First-principles data

ZrN (Fm-3m) (in tension along [221], other stresses relaxed) was studied in r²SCAN, where its true tensile stress σ at ε = 15% equals 41.3 GPa, its true tensile stress σ at ε = 17.5% equals 44.3 GPa, its true tensile stress σ at ε = 20% equals 46.4 GPa, its true tensile stress σ at ε = 22.5% equals 47.8 GPa, its true tensile stress σ at ε = 25% equals 48.5 GPa and its true tensile stress σ at ε = 27.5% equals 48.9 GPa.
An ordered alloy formed by replacing 1 out of every 16 W atoms with Ag in W (Im-3m) (neutral W15Ag cell of symmetry Pm-3m, in tension along [100], other stresses relaxed) was studied in r²SCAN, where its true tensile stress σ at ε = 15% equals 24.0 GPa, its true tensile stress σ at ε = 16.3% equals 24.1 GPa, its true tensile stress σ at ε = 17.5% equals 24.1 GPa, its true tensile stress σ at ε = 18.1% equals 23.4 GPa, its true tensile stress σ at ε = 18.8% equals 22.5 GPa and its true tensile stress σ at ε = 20% equals 19.6 GPa.
Al3Ta (I4/mmm) (D022 structure, under a constant hydrostatic pressure of 4 GPa, in tension along [100], other stresses relaxed, stress and strain counted from the hydrostatic state) was studied in RPBE (remark: past the first instability in r2SCAN), where its true tensile stress σ at ε = 13.8% equals 20.9 GPa, its true tensile stress σ at ε = 14.4% equals 20.7 GPa and its true tensile stress σ at ε = 15% equals 19.6 GPa.
Within GGA-PBEsol, Co (P63/mmc) (under a constant hydrostatic tension of 2 GPa, in tension along [0001], other stresses relaxed, stress and strain counted from the hydrostatic state) is found to have a true tensile stress σ at ε = 1% of 3.82 GPa, a true tensile stress σ at ε = 2.5% of 9.23 GPa, a true tensile stress σ at ε = 5% of 16.9 GPa, a true tensile stress σ at ε = 7.5% of 23.2 GPa and a true tensile stress σ at ε = 10% of 28.3 GPa.
An ordered alloy formed by replacing 1 out of every 8 Ti atoms with Zr in TiN (Fm-3m) (neutral Ti7ZrN8 cell of symmetry Fm-3m, in tension along [100], other stresses relaxed) was studied in RPBE, where its true tensile stress σ at ε = 15% equals 27.0 GPa and its true tensile stress σ at ε = 17.5% equals 26.3 GPa.
W5Si3 (I4/mcm) (W5Si3-type structure, in tension along [001], other stresses relaxed) was studied in r²SCAN (remark: past the first instability in r2SCAN), where its true tensile stress σ at ε = 7.5% equals 18.7 GPa, its true tensile stress σ at ε = 10% equals 22.6 GPa, its true tensile stress σ at ε = 12.5% equals 25.1 GPa, its true tensile stress σ at ε = 15% equals 26.4 GPa, its true tensile stress σ at ε = 17.5% equals 27.7 GPa and its true tensile stress σ at ε = 20% equals 28.6 GPa.
Within r²SCAN, an ordered alloy with Ir on 1 of 16 Cu sites in Cu (Fm-3m) (neutral Cu15Ir cell of symmetry Im-3m, in tension along [110], other stresses relaxed) is found to have a true tensile stress σ at ε = 8.8% of 5.48 GPa and a true tensile stress σ at ε = 10% of 4.81 GPa.
NbN (Fm-3m) (under a constant hydrostatic pressure of 8 GPa, in tension along [111], other stresses relaxed, stress and strain counted from the hydrostatic state) was studied in GGA-PBEsol (remark: in r2SCAN the structure is unstable, or nearly so, even before it's strained), where its true tensile stress σ at ε = 57.5% equals 110.7 GPa and its true tensile stress σ at ε = 60% equals 108.4 GPa.